Simulation summary

We ran DFT-HSE06 on a magnesium–beryllium defect pair (Mg_Si–Be_Si) in 4H-silicon carbide in P63mc (in its lowest form at each charge) (remark: the spin is unsure; not checked against measurements) and found that its E(0/−) - E_VBM is 0.69 eV, its pressure coefficient of the energy separation from the VBM up to the (0/-1) level is -1 meV/GPa and its pressure coefficient of the energy separation from the (0/-1) level up to the CBM is 3 meV/GPa.
When Hf on Al's site next to a vacancy of O in rhombohedral LaAlO3 in R-3c (in its lowest form at each charge) is calculated with DFT-r2SCAN (remark: not checked against measurements), the E(+/0) - E_VBM is 4.16 eV.
We ran DFT-r2SCAN on a sulfur–nitrogen defect pair (S_C–N_C) in carbon in Fd-3m (in its lowest form at each charge) and found that its E(2+/+) - E_VBM is 0.21 eV, its pressure coefficient of the energy separation from the VBM up to the (+2/+1) level is 3 meV/GPa and its pressure coefficient of the energy separation from the (+2/+1) level up to the CBM is 2 meV/GPa.
When interstitial P in MgZn3Se4 in P-43m (an ordered alloy) is calculated with DD-RSH-CAM (remark: a lower state may be missing; a charge may not be stable; this method missed its lab check), the E(+/0) - E_VBM is 1.98 eV, the E_CBM - E(+/0) is 1.39 eV, the E(0/−) - E_VBM is 2.04 eV and the E_CBM - E(0/−) is 1.33 eV.
When a sulfur dopant on an oxygen site (S_O) in o-hafnia in Pca21 (on the 4a site with 3 Hf + 1 O neighbours at a mean 2.21 Å) is calculated with DD-RSH-CAM (remark: an unsure finite-size correction), the E(6+/2+) - E_VBM is 2.15 eV and the E_CBM - E(6+/2+) is 4.97 eV.
When a sodium–sodium defect pair (Na_Ca–Na_Ca) in alpha-calcium fluoride (in its lowest form at each charge) is calculated with DD-r²SCAN (remark: the spin is unsure; not checked against measurements), the E(0/−) - E_VBM is 3.41 eV, the pressure coefficient of the energy separation from the VBM up to the (0/-1) level is -5 meV/GPa and the pressure coefficient of the energy separation from the (0/-1) level up to the CBM is 76 meV/GPa.
We ran r²SCAN+rVV10 on an adatom of Ta on free-standing monolayer 2H-WS2 (remark: the same atoms are lower as another defect; such values missed their lab check) and found that its E(+/0) - E_VBM is 0.90 eV, its E_CBM - E(+/0) is 1.07 eV, its CTL (+1/0) w.r.t. vacuum is -5.05 eV, its E(0/−) - E_VBM is 1.91 eV, its E_CBM - E(0/−) is 0.06 eV and its CTL (0/-1) w.r.t. vacuum is -4.04 eV.
When a carbon dopant on an oxygen site (C_O) in baddeleyite (zirconium dioxide) (on the O site with 3 Zr neighbours at a mean 2.09 Å, net spin 0 μB at charge +6 and 1 μB at charge +5) is calculated with DD-r²SCAN (remark: it has rearranged away from the named sites; one charge is never the lowest (negative U); an unsure charge correction), the E(6+/5+) - E_VBM is 3.32 eV and the E_CBM - E(6+/5+) is 2.69 eV.